gas-phase electron-impact dissociative ionization LaH + e⁻ → La⁺ + H + 2e⁻ by B2GP-PLYP-D3(BJ)//ωB97X-D3(BJ) (remark: not checked against measurements; an atom's spin-orbit lowering may be too small) -> reaction threshold energy from thermochemistry at 0 K 8.18 eV
3C-silicon carbide (F-43m), interstitial Sn (Sn<sub>i</sub>) diffusion, path: the lowest for long-range travel, charge +4 by GGA-PBEsol (remark: not checked against measurements) -> diffusion barrier 4.44 eV
pristine (110) facet of Mo, ordered monolayer of the phosphonic acid C6H6F9O3P (R-PO(OH)2 → RPO3H* + ½ H2, R = 1H,1H,2H,2H-perfluorohexyl) by rev-vdW-DF2 (remark: this kind of calculation missed its lab check) -> surface coverage that minimizes the energy per molecule (out of 2.38, 2.86 and 3.58) 2.38 molecules/nm²
pristine ruthenium (0001) substrate, N atom (in NH2; bonded to 2 H, and to 2 Ru of the surface; one of 2 alike) of the adsorbed product of the step N2H4 → NH2* + NH2* (N2H4 dissociates at its N-N bond), coverage 0.99 per nm² by r2SCAN+rVV10 (remark: the product may have lower forms) -> N-H bond distance 1.02 Å, length of the N-Ru bond to the substrate 2.11 Å, height above the topmost non-hydrogen atom of the adsorbate-free surface 1.7 Å
Rh_Al at the RhAl(110)/α-quartz SiO<sub>2</sub>(0001) coincidence interface with O-terminated SiO<sub>2</sub>, one antisite atom per 1.25 nm², matched at 10:6 surface cells, rotated by 0°, SiO2 strained by 0.9% and -1.1% by GGA-PBEsol (remark: not checked against measurements; an idealized interface, with no sites tried inside the SiO2; the partner has distorted) -> segregation energy at the most stable site, relative to a substitutional site in bulk RhAl (negative = favorable segregation) 0.42 eV
gas-phase dissociative ionization e⁻ + Hf(NMe2)(OMe) → Hf(OMe) + NMe2⁺ + 2 e⁻ by r2SCAN-D4//ωB97X-D3(BJ) (remark: not checked against measurements; a ground state's spin is unsure; the ion is taken intact, though it has a lower isomer) -> reaction threshold energy from thermochemistry at 0 K 12.19 eV
aqueous-phase Ge–Ge cleavage reaction of GeH<sub>2</sub>F-GeH<sub>3</sub> (a cluster model for Ge) with F⁻, 3 further explicit waters, etchant at 1 mol/L, direct path with no adduct by ωB97M-V/SMD//B3LYP-D4 (remark: this method missed its lab check; the change with temperature is unreliable; ωB97M-V's barriers for Ge and SiGe are far above those from measured etch rates) -> ΔG‡(80 °C, largest rise from reactants or any earlier minimum) 138.2 kJ/mol, log10 of the Eyring rate constant per bond (s⁻¹) at 80 °C and 1 M etchant -7.6
polar orthorhombic (Pca21) HfO<sub>2</sub>, (011) film at 0% biaxial strain by HSE06 on r2SCAN+rVV10 geometries (remark: not checked against measurements) -> calculated bandgap 6.2 eV